DFT results

(101) surface of α-cristobalite SiO₂ with 4.9 Q³ silanols/nm², band of the Hf-Cl stretch of Cl bonded to Hf (one mode per cell) at the reacting site after the step O-HfCl3* + H → O-HfCl2* + HCl (earlier: HfCl4 binds at O-H and loses Cl as HCl), slab model with a cell area of 1.6 nm²
functional: rev-vdW-DF2
remark: not checked against measurements; the product may have lower forms; less sure, as it couples to atoms that were held
IR intensity per cell from the dynamic dipole normal to the surface: 5.4 km/mol